DFT results

NiPdIr2Si2Ge2 (space group Pm, no. 6)
functional: MACE-MPA-0 (machine-learned potential)
energy of mixing ΔE_mix (reference states: Ir2PdNiSi4 and Ir2PdNiGe4, both in space group Pm): 35.97 meV/atom